Compound	System	Functional	Remark	Isotropic hyperfine coupling a_iso(¹H) [MHz]	¹H hyperfine coupling tensor principal component (smallest in magnitude) [MHz]	Principal hyperfine parameter Aii of ¹H (second largest in magnitude) [MHz]	¹H HFCC (largest-magnitude principal component) [MHz]
InGaZnO4 with an amorphous structure	H atom (neighbours Ga at 1.74 Å (which has 4 O), Zn at 1.79 Å (4 O); nearest O at 2.45 and 2.48 Å) at an O vacancy holding one H (charge 0; as H on metal; the missing O was bonded to 2 In and 1 Zn; nearest metals In at 2.0 Å, In at 2.0 Å, Zn at 2.2 Å, Ga at 2.9 Å and Ga at 3.0 Å)	LAK on r2SCAN geometries	not checked against measurements; a learned potential made the glass; it may ionize in a larger cell; this form is never the stable one in HSE06	73.2	69.6	70.3	79.8
amorphous indium-zinc oxide (1:3 In:Zn)	H atom (neighbours Zn at 1.62 Å (which has 3 O), In at 1.97 Å (6 O); nearest O at 2.52 and 2.67 Å) at an O vacancy holding one H (charge 0; as H on metal; the missing O was bonded to 2 In and 2 Zn; nearest metals In at 2.0 Å, Zn at 2.1 Å, Zn at 2.3 Å, In at 2.6 Å and Zn at 2.7 Å)	LAK on r2SCAN geometries	not checked against measurements; a learned potential made the glass; it may ionize in a larger cell; this form is never the stable one in HSE06	11.7	10.7	11.2	13.2
amorphous gallium-zinc oxide (1:1 Ga:Zn)	H atom (neighbours Ga at 1.67 Å (which has 3 O), Ga at 1.79 Å (3 O); nearest O at 2.68 and 2.70 Å) at an O vacancy holding one H (charge 0; as H on metal; the missing O was bonded to 2 Ga and 1 Zn; nearest metals Ga at 1.9 Å, Ga at 2.0 Å, Zn at 3.4 Å, Ga at 3.7 Å and Ga at 3.7 Å)	LAK on r2SCAN geometries	not checked against measurements; a learned potential made the glass; this form is never the stable one in HSE06	5.2	3.9	4.0	7.7
amorphous indium-gallium oxide (3:1 In:Ga)	H atom (neighbours In at 1.86 Å (which has 4 O), In at 2.14 Å (5 O); nearest O at 2.56 and 2.70 Å) at an O vacancy with one H 2.6 Å away (charge 0; as H on metal; the missing O was bonded to 2 In and 1 Ga; the metals nearest to the vacant site are Ga at 1.9 Å, In at 2.3 Å, In at 2.3 Å, Ga at 3.0 Å and In at 3.4 Å)	HSE06 on r2SCAN geometries	not checked against measurements; a learned potential made the glass; this form is never the stable one in HSE06	78.8	76.7	77.2	82.6
amorphous In-Ga-Zn-O (In:Ga:Zn = 4:2:3)	H atom (neighbours In at 2.08 Å (which has 4 O), In at 2.13 Å (5 O), In at 2.15 Å (5 O); nearest O at 2.58 and 2.73 Å) at an O vacancy holding one H (charge 0; as H on metal; the missing O was bonded to 3 In; nearest metals In at 2.0 Å, In at 2.0 Å, In at 2.3 Å, Zn at 2.8 Å and Zn at 3.0 Å)	r2SCAN	not checked against measurements; a learned potential made the glass; it may ionize in a larger cell; this form is never the stable one in HSE06	145	141	142	151
amorphous In-Ga-Zn oxide (In:Ga:Zn = 2:1:1)	H atom (neighbours Ga at 1.57 Å (which has 3 O), Ga at 1.99 Å (4 O); nearest O at 2.46 and 2.49 Å) at an O vacancy with one H 2.4 Å away (charge 0; as H on metal; the missing O was bonded to 1 In and 2 Ga; the metals nearest to the vacant site are In at 1.8 Å, In at 2.4 Å, Ga at 2.6 Å, Zn at 3.0 Å and Ga at 3.5 Å)	LAK on r2SCAN geometries	not checked against measurements; a learned potential made the glass; this form is never the stable one in HSE06	45.7	41.9	43.4	51.9
amorphous indium-gallium oxide (1:2 In:Ga)	H atom (neighbours Ga at 1.54 Å (which has 3 O), Ga at 1.94 Å (5 O); nearest O at 2.34 and 2.57 Å) at an O vacancy holding one H (charge 0; as H on metal; the missing O was bonded to 1 In and 2 Ga; nearest metals Ga at 1.7 Å, Ga at 1.9 Å, Ga at 3.0 Å, Ga at 3.2 Å and In at 3.3 Å)	LAK on r2SCAN geometries	not checked against measurements; a learned potential made the glass; it may ionize in a larger cell; this form is never the stable one in HSE06	3.1	1.9	2.5	4.9
amorphous In-Ga-Zn oxide (In:Ga:Zn = 2:3:1)	H atom (neighbours Ga at 1.61 Å (which has 3 O), In at 2.08 Å (5 O); nearest O at 2.65 and 2.67 Å) at an O vacancy with one H 3.3 Å away (charge 0; as H on metal; the missing O was bonded to 2 In, 1 Ga and 1 Zn; the metals nearest to the vacant site are In at 1.9 Å, In at 2.0 Å, In at 2.6 Å, In at 2.8 Å and Ga at 3.4 Å)	r2SCAN	not checked against measurements; a learned potential made the glass; this form is never the stable one in HSE06	11.1	9.7	10.3	13.2
amorphous gallium-zinc oxide (1:2 Ga:Zn)	H atom (neighbours Ga at 1.60 Å (which has 3 O), Zn at 1.82 Å (3 O); nearest O at 2.64 and 2.66 Å) at an O vacancy holding one H (charge 0; as H on metal; the missing O was bonded to 2 Ga and 1 Zn; nearest metals Zn at 1.6 Å, Ga at 2.0 Å, Ga at 2.6 Å, Ga at 3.2 Å and Zn at 3.2 Å)	r2SCAN	not checked against measurements; a learned potential made the glass; it may ionize in a larger cell; this form is never the stable one in HSE06	6.6	5.5	5.8	8.4